First-principles data

Crystal; System; Functional; Remark; Result
Mo((CH3)3CN)2(N(CH3)2)2 adsorbed on Mo(110) precovered with 3.4 N(CH3)2 per nm²; 1.75 nm² cell; RPBE//rev-vdW-DF2; the same calculation in rev-vdW-DF2 missed its lab check on clean surfaces; adsorption energy (negative values indicate binding) 1.30 eV
Ru(EtCp)2 adsorbed on Ru(0001), with a full layer of H in fcc hollows; coverage 0.99 per nm², intact; r2SCAN+rVV10; not checked against measurements; E_ads (negative for stable adsorption) -0.96 eV